Relaxed structures from a DFT study of these cases:
- the reaction Ga(HCOO)* + F* + HCOOH(g) → Ga(HCOO)2* + HF(g) at the added Ga atom (originally bonded to 6 F) on GaF3(01-12) with one added GaF3 unit
- the reaction Ga(HCOO)2* + F* → GaF(HCOO)2(g) at the added Ga atom (originally bonded to 6 F) on GaF3(01-12) with one added GaF3 unit
- the reaction Ga* + 3 F* → GaF3(g) at the added Ga atom (originally bonded to 6 F) on GaF3(01-12) with one added GaF3 unit
- the reaction Ga* + 3 F* + 2 HCOOH(g) → GaF(HCOO)2(g) + 2 HF(g) at the added Ga atom (originally bonded to 6 F) on GaF3(01-12) with one added GaF3 unit
- the etch reaction GaF3(s) + 2 HCOOH(g) → GaF(HCOO)2(g) + 2 HF(g) of bulk GaF3 (R-3c)
- the added Ga atom (originally bonded to 6 F) carrying 1 HCOO (the surface has 1 F fewer) on GaF3(01-12) with one added GaF3 unit
- the added Ga atom (originally bonded to 6 F) carrying 2 HCOO (the surface has 2 F fewer) on GaF3(01-12) with one added GaF3 unit

They can include metastable forms and reference structures, such as a clean host or a free molecule. Learned potentials proposed many of the starting structures, and made any amorphous part.

A slab (C2F145Ga49H2O4), relaxed in r2SCAN+rVV10 with the first 56 atoms held:
202
Lattice="14.2072 0 0 0.9766 14.1736 0 0 0 32.5" pbc="T T F"
F 6.819 0.623 6
F 13.922 0.623 6
F 3.511 4.167 6.001
F 10.614 4.166 6
F 7.306 7.71 6
F 14.411 7.71 6.001
F 3.999 11.253 6.001
F 11.103 11.253 6
F 2.131 0.551 7.268
F 9.235 0.551 7.268
F 4.355 1.89 7.332
F 11.459 1.89 7.331
F 5.927 4.095 7.269
F 13.031 4.095 7.268
F 1.047 5.433 7.332
F 8.151 5.433 7.331
F 2.62 7.638 7.269
F 9.723 7.638 7.268
F 4.843 8.977 7.332
F 11.947 8.977 7.331
F 6.415 11.182 7.269
F 13.519 11.181 7.269
F 1.536 12.52 7.332
F 8.639 12.52 7.331
Ga 0.254 0.226 7.605
Ga 7.357 0.226 7.605
Ga 4.05 3.77 7.606
Ga 11.153 3.77 7.605
Ga 0.742 7.313 7.606
Ga 7.846 7.313 7.605
Ga 4.538 10.857 7.606
Ga 11.642 10.857 7.605
Ga 3.792 0.278 8.02
Ga 10.896 0.278 8.02
Ga 0.484 3.821 8.02
Ga 7.588 3.821 8.02
Ga 4.28 7.365 8.02
Ga 11.384 7.365 8.02
Ga 0.973 10.908 8.02
Ga 8.076 10.908 8.02
F 7.137 2.047 8.249
F 14.241 2.047 8.249
F 2.252 3.317 8.225
F 9.355 3.317 8.225
F 3.829 5.591 8.25
F 10.933 5.591 8.249
F 6.048 6.86 8.226
F 13.151 6.86 8.225
F 7.626 9.134 8.249
F 14.729 9.134 8.25
F 2.74 10.403 8.226
F 9.844 10.403 8.225
F 4.318 12.678 8.249
F 11.421 12.678 8.249
F 6.536 13.947 8.225
F 13.639 13.947 8.225
F 4.57 3.445 9.466
F 11.672 3.436 9.457
F 1.235 7.013 9.501
F 8.371 6.989 9.46
F 5.077 10.535 9.458
F 12.137 10.561 9.505
F 1.756 14.07 9.461
F 8.852 14.081 9.469
F 3.414 0.881 9.709
F 10.519 0.863 9.714
F 7.207 4.423 9.708
F 14.317 4.411 9.712
F 3.913 7.975 9.706
F 11.014 7.978 9.702
F 7.727 11.514 9.715
F 14.794 11.524 9.697
F 9.555 4.429 10.85
F 11.906 5.777 10.84
F 6.262 7.982 10.846
F 2.963 11.52 10.813
F 5.765 0.892 10.859
F 12.872 0.874 10.853
F 1.01 2.231 10.874
F 8.109 2.247 10.878
F 2.458 4.419 10.862
F 4.824 5.783 10.864
F 13.375 7.974 10.92
F 1.518 9.311 10.894
F 8.61 9.337 10.873
F 10.071 11.531 10.94
F 5.302 12.88 10.871
F 12.402 12.861 10.933
Ga 0.466 0.458 11.21
Ga 7.568 0.47 11.221
Ga 4.262 4.016 11.216
Ga 11.362 4.007 11.203
Ga 8.062 7.56 11.207
Ga 4.76 11.1 11.206
Ga 0.967 7.543 11.305
Ga 11.872 11.084 11.306
Ga 1.218 11.094 11.427
Ga 4.023 0.478 11.476
Ga 11.125 0.47 11.483
Ga 0.713 4.004 11.483
Ga 7.814 4.023 11.477
Ga 11.616 7.55 11.453
Ga 4.521 7.561 11.468
Ga 8.318 11.109 11.492
F 2.216 0.051 11.828
F 9.312 0.059 11.838
F 3.733 2.304 11.841
F 10.823 2.302 11.823
F 6.008 3.602 11.834
F 13.105 3.582 11.817
F 0.411 5.817 11.849
F 7.523 5.852 11.835
F 2.736 7.1 11.814
F 9.802 7.131 11.81
F 4.229 9.394 11.83
F 13.644 10.646 11.822
F 6.504 10.692 11.827
F 0.936 12.919 11.838
F 8.006 12.939 11.847
F 11.315 9.362 11.854
F 0.09 1.079 12.988
F 7.185 1.113 12.989
F 10.978 4.644 12.967
F 3.893 4.654 12.988
F 7.7 8.204 12.978
F 4.387 11.753 12.976
F 0.694 8.107 13.105
F 11.596 11.639 13.111
F 4.554 0.142 13.24
F 11.678 0.168 13.229
F 1.246 3.624 13.233
F 8.335 3.683 13.24
F 12.118 7.144 13.194
F 5.083 7.221 13.214
F 1.85 10.786 13.155
F 8.839 10.765 13.25
F 13.946 11.763 14.348
F 2.459 1.038 14.436
F 9.557 1.078 14.433
F 11.971 2.443 14.439
F 13.359 4.572 14.41
F 1.562 5.928 14.398
F 3.004 8.182 14.393
F 5.357 9.555 14.445
F 4.829 2.459 14.493
F 6.254 4.576 14.493
F 8.636 5.988 14.468
F 10.068 8.094 14.468
F 12.406 9.458 14.476
F 6.772 11.676 14.46
F 9.126 13.093 14.506
Ga 11.567 4.229 14.647
F 2.057 13.1 14.627
Ga 0.656 0.749 14.686
Ga 7.766 0.715 14.677
Ga 4.445 4.264 14.685
Ga 8.248 7.783 14.666
Ga 4.973 11.341 14.659
Ga 1.235 7.713 14.904
Ga 1.476 11.321 14.931
Ga 12.166 11.304 14.887
Ga 11.871 7.721 15.015
Ga 4.264 0.692 15.089
Ga 11.359 0.705 15.078
Ga 8.067 4.224 15.097
Ga 0.959 4.254 15.075
Ga 4.749 7.794 15.053
Ga 8.585 11.313 15.103
F 13.653 7.243 15.282
F 0.856 9.567 15.296
F 3.295 10.891 15.348
F 6.116 0.27 15.378
F 13.235 0.261 15.39
F 2.815 3.808 15.404
F 9.924 3.778 15.35
F 11.38 5.895 15.426
F 4.294 5.953 15.429
F 6.602 7.336 15.355
F 8.114 9.444 15.443
F 10.404 10.871 15.388
F 4.792 13.002 15.432
F 11.848 13.084 15.368
F 0.508 2.4 15.456
F 7.599 2.384 15.452
F 12.85 10.982 16.6
F 3.87 1.219 16.701
F 11.039 1.321 16.677
F 0.524 4.768 16.683
F 7.756 4.807 16.709
O 1.811 7.423 16.678
F 4.501 8.413 16.678
F 1.125 11.629 16.728
F 8.182 11.834 16.717
O 11.29 8.157 16.775
O 13.285 8.681 17.59
C 2.097 8.122 17.683
C 12.037 8.604 17.688
Ga 14.325 10.292 17.693
O 1.684 9.277 17.974
H 2.784 7.666 18.399
H 11.533 8.92 18.609
F 13.943 11.075 19.187

A slab (C2F145Ga49H2O4), relaxed in r2SCAN+rVV10 with the first 56 atoms held:
202
Lattice="14.2072 0 0 0.9766 14.1736 0 0 0 32.5" pbc="T T F"
F 6.819 0.623 6
F 13.922 0.623 6
F 3.511 4.167 6.001
F 10.614 4.166 6
F 7.306 7.71 6
F 14.411 7.71 6.001
F 3.999 11.253 6.001
F 11.103 11.253 6
F 2.131 0.551 7.268
F 9.235 0.551 7.268
F 4.355 1.89 7.332
F 11.459 1.89 7.331
F 5.927 4.095 7.269
F 13.031 4.095 7.268
F 1.047 5.433 7.332
F 8.151 5.433 7.331
F 2.62 7.638 7.269
F 9.723 7.638 7.268
F 4.843 8.977 7.332
F 11.947 8.977 7.331
F 6.415 11.182 7.269
F 13.519 11.181 7.269
F 1.536 12.52 7.332
F 8.639 12.52 7.331
Ga 0.254 0.226 7.605
Ga 7.357 0.226 7.605
Ga 4.05 3.77 7.606
Ga 11.153 3.77 7.605
Ga 0.742 7.313 7.606
Ga 7.846 7.313 7.605
Ga 4.538 10.857 7.606
Ga 11.642 10.857 7.605
Ga 3.792 0.278 8.02
Ga 10.896 0.278 8.02
Ga 0.484 3.821 8.02
Ga 7.588 3.821 8.02
Ga 4.28 7.365 8.02
Ga 11.384 7.365 8.02
Ga 0.973 10.908 8.02
Ga 8.076 10.908 8.02
F 7.137 2.047 8.249
F 14.241 2.047 8.249
F 2.252 3.317 8.225
F 9.355 3.317 8.225
F 3.829 5.591 8.25
F 10.933 5.591 8.249
F 6.048 6.86 8.226
F 13.151 6.86 8.225
F 7.626 9.134 8.249
F 14.729 9.134 8.25
F 2.74 10.403 8.226
F 9.844 10.403 8.225
F 4.318 12.678 8.249
F 11.421 12.678 8.249
F 6.536 13.947 8.225
F 13.639 13.947 8.225
F 4.568 3.449 9.467
F 11.678 3.431 9.456
F 1.278 6.984 9.458
F 8.341 7.014 9.497
F 5.063 10.537 9.464
F 12.141 10.558 9.499
F 1.752 14.08 9.466
F 8.853 14.076 9.463
F 3.412 0.884 9.708
F 10.517 0.867 9.713
F 7.21 4.415 9.71
F 14.316 4.423 9.709
F 3.925 7.97 9.714
F 10.999 7.985 9.692
F 7.711 11.509 9.71
F 14.815 11.512 9.71
F 11.925 5.766 10.82
F 13.376 7.966 10.82
F 2.952 11.526 10.849
F 5.759 0.897 10.852
F 12.867 0.882 10.854
F 1.006 2.245 10.879
F 8.114 2.238 10.864
F 2.459 4.432 10.862
F 9.564 4.418 10.852
F 4.809 5.792 10.877
F 6.273 7.985 10.932
F 1.524 9.326 10.865
F 8.604 9.322 10.917
F 10.068 11.518 10.916
F 5.294 12.883 10.871
F 12.398 12.861 10.927
Ga 0.461 0.465 11.218
Ga 7.563 0.468 11.213
Ga 4.266 4.016 11.218
Ga 11.367 4.004 11.201
Ga 0.968 7.557 11.204
Ga 4.752 11.104 11.214
Ga 8.077 7.545 11.295
Ga 11.866 11.082 11.297
Ga 11.63 7.541 11.422
Ga 4.02 0.481 11.477
Ga 11.121 0.467 11.479
Ga 0.716 4.019 11.477
Ga 7.82 4.007 11.478
Ga 4.52 7.568 11.485
Ga 1.217 11.1 11.479
Ga 8.307 11.108 11.471
F 2.211 0.062 11.83
F 9.309 0.06 11.835
F 3.724 2.309 11.839
F 10.836 2.303 11.832
F 6.007 3.59 11.829
F 13.113 3.603 11.83
F 0.43 5.85 11.834
F 7.521 5.82 11.845
F 2.708 7.144 11.831
F 9.846 7.089 11.803
F 11.338 9.345 11.849
F 4.211 9.398 11.839
F 13.636 10.641 11.815
F 6.492 10.696 11.829
F 0.918 12.929 11.844
F 7.998 12.943 11.826
F 0.091 1.108 12.988
F 7.177 1.115 12.979
F 3.89 4.654 12.989
F 10.996 4.651 12.972
F 0.588 8.194 12.978
F 4.375 11.757 12.979
F 12.23 7.117 13.145
F 7.808 8.095 13.096
F 11.589 11.635 13.099
F 4.549 0.149 13.24
F 11.674 0.164 13.229
F 8.354 3.634 13.231
F 1.245 3.683 13.24
F 5.031 7.22 13.242
F 1.775 10.757 13.23
F 8.829 10.81 13.214
F 9.56 1.08 14.426
F 8.676 5.925 14.406
F 10.161 8.126 14.405
F 12.465 9.439 14.427
F 13.907 11.665 14.413
F 2.457 1.046 14.459
F 11.966 2.448 14.477
F 4.838 2.457 14.487
F 6.266 4.573 14.464
F 13.365 4.585 14.454
F 1.541 5.993 14.473
F 2.968 8.125 14.48
F 5.327 9.553 14.464
F 6.736 11.729 14.471
F 2.034 13.084 14.491
F 9.119 13.106 14.5
Ga 0.655 0.703 14.679
Ga 7.761 0.728 14.665
Ga 11.568 4.24 14.655
Ga 4.462 4.258 14.68
Ga 1.169 7.791 14.661
Ga 4.942 11.347 14.667
Ga 8.345 7.714 14.874
Ga 11.908 7.722 14.926
Ga 12.139 11.273 14.877
Ga 4.259 0.693 15.096
Ga 11.354 0.694 15.071
Ga 0.965 4.224 15.092
Ga 8.079 4.233 15.077
Ga 4.78 7.78 15.09
Ga 1.451 11.315 15.087
Ga 8.539 11.326 15.055
F 8.004 9.518 15.315
F 10.355 10.817 15.297
F 6.118 0.275 15.379
F 13.219 0.254 15.383
F 0.498 2.381 15.439
F 7.612 2.39 15.447
F 2.814 3.8 15.377
F 9.948 3.798 15.388
F 4.29 5.925 15.447
F 11.42 5.943 15.411
F 6.583 7.294 15.359
F 13.719 7.319 15.36
F 0.988 9.452 15.435
F 3.305 10.881 15.372
F 4.767 13.02 15.436
F 11.829 13.062 15.373
F 3.905 1.247 16.709
F 11.002 1.234 16.696
F 0.595 4.802 16.694
F 7.743 4.784 16.7
O 9.034 7.523 16.667
F 11.682 8.19 16.738
F 4.463 8.355 16.711
O 12.511 10.788 16.709
F 8.282 11.808 16.722
F 1.138 11.852 16.719
C 8.581 8.041 17.708
C 11.982 11.25 17.74
H 7.503 8.116 17.886
H 11.946 12.329 17.927
Ga 11.176 8.688 18.445
O 9.331 8.503 18.626
O 11.466 10.517 18.641
F 12.071 7.722 19.547

A slab (C2F145Ga49H2O4), relaxed in r2SCAN+rVV10 with the first 56 atoms held:
202
Lattice="14.2072 0 0 0.9766 14.1736 0 0 0 32.5" pbc="T T F"
F 6.819 0.623 6
F 13.922 0.623 6
F 3.511 4.167 6.001
F 10.614 4.166 6
F 7.306 7.71 6
F 14.411 7.71 6.001
F 3.999 11.253 6.001
F 11.103 11.253 6
F 2.131 0.551 7.268
F 9.235 0.551 7.268
F 4.355 1.89 7.332
F 11.459 1.89 7.331
F 5.927 4.095 7.269
F 13.031 4.095 7.268
F 1.047 5.433 7.332
F 8.151 5.433 7.331
F 2.62 7.638 7.269
F 9.723 7.638 7.268
F 4.843 8.977 7.332
F 11.947 8.977 7.331
F 6.415 11.182 7.269
F 13.519 11.181 7.269
F 1.536 12.52 7.332
F 8.639 12.52 7.331
Ga 0.254 0.226 7.605
Ga 7.357 0.226 7.605
Ga 4.05 3.77 7.606
Ga 11.153 3.77 7.605
Ga 0.742 7.313 7.606
Ga 7.846 7.313 7.605
Ga 4.538 10.857 7.606
Ga 11.642 10.857 7.605
Ga 3.792 0.278 8.02
Ga 10.896 0.278 8.02
Ga 0.484 3.821 8.02
Ga 7.588 3.821 8.02
Ga 4.28 7.365 8.02
Ga 11.384 7.365 8.02
Ga 0.973 10.908 8.02
Ga 8.076 10.908 8.02
F 7.137 2.047 8.249
F 14.241 2.047 8.249
F 2.252 3.317 8.225
F 9.355 3.317 8.225
F 3.829 5.591 8.25
F 10.933 5.591 8.249
F 6.048 6.86 8.226
F 13.151 6.86 8.225
F 7.626 9.134 8.249
F 14.729 9.134 8.25
F 2.74 10.403 8.226
F 9.844 10.403 8.225
F 4.318 12.678 8.249
F 11.421 12.678 8.249
F 6.536 13.947 8.225
F 13.639 13.947 8.225
F 4.575 3.445 9.464
F 11.67 3.436 9.459
F 1.242 7.011 9.495
F 8.374 6.99 9.464
F 5.07 10.537 9.461
F 12.137 10.555 9.497
F 1.753 14.072 9.46
F 8.854 14.082 9.468
F 3.416 0.882 9.709
F 10.516 0.866 9.713
F 7.211 4.427 9.708
F 14.311 4.414 9.707
F 3.926 7.969 9.711
F 11.007 7.977 9.7
F 7.717 11.52 9.709
F 14.808 11.503 9.709
F 11.904 5.775 10.843
F 2.957 11.519 10.832
F 5.765 0.896 10.859
F 12.865 0.882 10.852
F 1.008 2.231 10.859
F 8.113 2.251 10.874
F 2.461 4.419 10.853
F 9.56 4.432 10.856
F 4.833 5.782 10.868
F 6.274 7.986 10.865
F 13.374 7.968 10.918
F 1.519 9.311 10.91
F 8.609 9.338 10.868
F 10.064 11.529 10.921
F 5.299 12.881 10.872
F 12.396 12.864 10.925
Ga 0.462 0.459 11.21
Ga 7.567 0.475 11.218
Ga 4.265 4.017 11.213
Ga 11.365 4.004 11.207
Ga 8.07 7.561 11.213
Ga 4.752 11.1 11.211
Ga 0.977 7.541 11.293
Ga 11.866 11.086 11.29
Ga 11.619 7.55 11.443
Ga 4.021 0.478 11.478
Ga 11.123 0.47 11.482
Ga 0.716 4.001 11.471
Ga 7.816 4.024 11.475
Ga 4.53 7.558 11.481
Ga 1.216 11.094 11.469
Ga 8.309 11.114 11.478
F 2.214 0.058 11.829
F 9.31 0.066 11.841
F 3.735 2.307 11.839
F 10.825 2.302 11.834
F 6.012 3.602 11.834
F 13.106 3.584 11.817
F 0.413 5.814 11.834
F 7.531 5.854 11.839
F 2.743 7.092 11.812
F 9.81 7.139 11.826
F 4.231 9.389 11.836
F 11.31 9.359 11.846
F 13.628 10.643 11.817
F 6.501 10.691 11.82
F 0.914 12.928 11.827
F 8.005 12.945 11.841
F 0.085 1.099 12.978
F 7.192 1.127 12.987
F 10.982 4.64 12.981
F 3.892 4.654 12.984
F 7.755 8.207 12.999
F 4.393 11.753 12.978
F 0.683 8.093 13.087
F 11.561 11.648 13.088
F 4.561 0.151 13.239
F 11.664 0.164 13.237
F 1.251 3.611 13.217
F 8.351 3.683 13.237
F 12.08 7.118 13.199
F 5.121 7.217 13.22
F 1.817 10.809 13.199
F 8.815 10.77 13.235
F 13.896 11.697 14.343
F 2.47 1.055 14.443
F 13.36 4.572 14.399
F 1.552 5.91 14.355
F 8.653 5.997 14.439
F 3.046 8.148 14.351
F 12.367 9.417 14.413
F 9.565 1.072 14.471
F 11.96 2.442 14.492
F 4.838 2.464 14.494
F 6.263 4.579 14.472
F 5.369 9.554 14.451
F 6.75 11.693 14.473
F 2.052 13.097 14.501
F 9.117 13.103 14.483
Ga 0.667 0.717 14.666
Ga 7.764 0.724 14.675
Ga 11.573 4.236 14.66
Ga 4.451 4.264 14.678
Ga 8.244 7.781 14.701
Ga 4.945 11.339 14.671
F 10.088 8.077 14.76
Ga 12.139 11.277 14.843
Ga 1.291 7.722 14.857
Ga 11.925 7.7 15.007
Ga 1.439 11.327 15.041
Ga 4.262 0.693 15.093
Ga 11.369 0.684 15.087
Ga 0.965 4.237 15.051
Ga 8.069 4.238 15.082
Ga 4.768 7.795 15.071
Ga 8.55 11.329 15.082
F 13.693 7.253 15.291
F 0.951 9.519 15.293
F 10.363 10.858 15.324
F 6.122 0.28 15.385
F 13.237 0.254 15.378
F 0.509 2.387 15.43
F 7.609 2.398 15.449
F 2.815 3.811 15.401
F 9.932 3.807 15.369
F 4.308 5.943 15.427
F 6.615 7.315 15.386
F 8.071 9.464 15.428
F 3.304 10.893 15.375
F 4.787 13.017 15.432
F 11.863 13.051 15.406
F 11.43 5.906 15.478
O 1.864 7.234 16.633
O 12.657 10.701 16.606
F 3.896 1.238 16.707
F 11.056 1.22 16.722
F 0.512 4.762 16.663
F 7.766 4.84 16.69
F 4.492 8.399 16.686
F 1.075 11.853 16.684
F 8.226 11.861 16.713
F 11.742 8.145 16.864
C 1.212 7.473 17.663
O 14.466 8.312 17.688
C 12.776 11.22 17.736
H 12.824 12.3 17.885
Ga 12.791 8.651 18.327
H 1.506 6.959 18.583
O 12.827 10.473 18.764
F 12.227 7.68 19.63
